Simulation summary

| Formula | System | Theory | Remark | A_iso(²⁹Si) [MHz] | Anisotropic HF interaction constant b for ²⁹Si (defined by A∥ = a + 2b) [MHz] |
|---|---|---|---|---|---|
| diamond cubic Si | nitrogen-vacancy complex (V_Si–N_Si), charge 0, spin 1/2, about Cs symmetry, nucleus: Si with 4 Si at 2.35 to 2.37 Å, 3.82 Å from the atom with the most spin, mean of 2 alike | DD-PBE0 on HSE06 geometries | the isotropic part lacks core polarization | -27.5 | -4.57 |